Interstitial Zn in diamond cubic Si (space group Fd-3m) (charge +2) was studied in DFT (r2SCAN) (remark: such values missed their lab check; one k-point can split like atoms by about 0.3 eV; the frozen core may make Si's shifts 10 to 20% too large), where its initial-state Si 2p binding-energy shift from the perfect crystal (mean over 4 atoms 2.5 Å from the defect's centre) equals 1.05 eV, its initial-state Si 2p binding-energy shift from the perfect crystal (mean over 6 atoms 2.8 Å from the defect's centre) equals 0.91 eV and its initial-state Si 2p binding-energy shift from the perfect crystal (mean over 5 atoms 4.5 Å from the defect's centre) equals 0.53 eV.
Within DFT (r2SCAN), the B_C–As_Si pair in 4H-silicon carbide (4H host, defect charge 0, C site (C–Si 4 × 1.89 Å) and Si site (Si–C 4 × 1.89–1.90 Å)) (remark: such values missed their lab check) is found to have an initial-state Si 2p binding-energy shift from the perfect crystal (one atom 3.9 Å from the defect's centre) of 0.04 eV.
Within DFT (r2SCAN), Mg on Si's site next to O on N's site in β-Si3N4 (space group P63/m) (charge -1, on the N site with 3 Si at 1.73 Å) (remark: such values missed their lab check) is found to have an initial-state Si 2p binding-energy shift from the perfect crystal (one atom 2.2 Å from the defect's centre) of 0.17 eV, an initial-state Si 2p binding-energy shift from the perfect crystal (one atom 2.3 Å from the defect's centre) of 0.14 eV, an initial-state N 1s binding-energy shift from the perfect crystal (mean over 2 atoms 2.4 Å from the defect's centre, the lower in value of 2 sorts there) of -2.17 eV, an initial-state N 1s binding-energy shift from the perfect crystal (one atom 2.4 Å from the defect's centre, the higher in value of 2 sorts there) of -2.02 eV, an initial-state N 1s binding-energy shift from the perfect crystal (one atom 2.7 Å from the defect's centre) of -0.08 eV and an initial-state N 1s binding-energy shift from the perfect crystal (mean over 2 atoms 3.0 Å from the defect's centre) of -0.36 eV.